First-principles data

formula	symmetry	case	functional	result	lab value
BaNiO3	P6_3cm, no. 185	-	DD-r2SCANH with spin-orbit coupling	excess of the least direct gap over the band gap by DD-r2SCANH 0.00 eV	-
In3O6V	R-3, no. 148	start: HSE06	spin-polarised G0W0 from HSE06	margin from the conduction edge up to the lowest empty d level by G0W0 from HSE06 1.39 eV	-
GaSe3Tl	P2_1/c, no. 14	-	AMSET without the carriers' screening of phonons (r2SCAN's bands fitted to HSE06's, with spin-orbit coupling)	share of polar phonons in the pure crystal's scattering of holes at 900 K 99 %; ratio of the best axis's peak power factor with holes at 900 K by AMSET to the worst axis's at that doping 1.9; peak power factor with holes at 900 K by AMSET along the best axis 1.5 μW/(cm K²); conductivity with 10¹⁹ holes per cm³ at 900 K by AMSET 1 S/cm; mobility with 10¹⁹ holes per cm³ at 900 K by AMSET 1 cm²/(V s)	-
NaZnAl	Imma	pair: Al Zn	a learned potential, in random cells that it relaxed and DFT didn't	ordering energy by a learned potential, in cells that it relaxed and DFT didn't 1 meV per atom	-
GePd2	Pnma, no. 62	(210) face	r2SCAN	work function 4.80 eV	-
GaSb	I4/mmm, no. 139	-	HSE06	calculated band gap 0.00 eV	GaSb (zincblende, F-43m): band gap 0.75 eV (300 K, direct)
AsP2Sr3	P-62m, no. 189	-	DD-r2SCANH with spin-orbit coupling	excess of the least direct gap over the band gap by DD-r2SCANH 0.78 eV	-
Mo2NbO6	P4_2/mnm, no. 136	-	r2SCAN	bulk modulus 225 GPa	-